Calculated properties

trigonal Be2CaP2 (P-3m1, no. 164) by r2SCAN → electronic contribution to the dielectric constant 8.60, lowest zone-centre optical mode frequency 153 cm^-1, wavenumber of the highest vibrational mode at the Brillouin zone center with TO–LO splitting 569 cm^-1, reciprocal effective permittivity for polarons (1/ε∞ − 1/ε0) 0.0456
monoclinic Te4V5 (C2/m, no. 12), wavelength: 633, thickness: 10 by r2SCAN (remark: only rough, in a semimetal) → principal plasma energy ratio ħω_p,mid/ħω_p,max 0.59
trigonal diniobium carbide (P-3m1, no. 164) by r2SCAN → computed energy band gap 0.0 eV; vs measured: NbC0.5 (alloy, orthorhombic): band gap 0 eV (a metal, no gap)
Sb2S3 (R-3m) by r²SCAN+D4 → computed energy band gap 0.6 eV; vs measured: Sb2S3 (orthorhombic, Pnma): band gap 1.72 eV (298 K, direct)